Computed values

TASK predicts that substitutional W on an Ga site near the amorphous HfO$_{2}$/amorphous InGa$_{3}$Zn$_{2}$O$_{8}$ interface (layer: amorphous InGa$_{3}$Zn$_{2}$O$_{8}$, distance from interface 2: 0.9 Å, bonded atoms: 4 O) (remark: one site in one model; the glass itself may hold the carrier; includes a wider rearrangement of the stack; not converged with the cell's size) has a trap energy E$_{T}$ − E$_{V}$ for the +3/+2 transition, with respect to the a-InGa$_{3}$Zn$_{2}$O$_{8}$ valence band of 2.05 eV.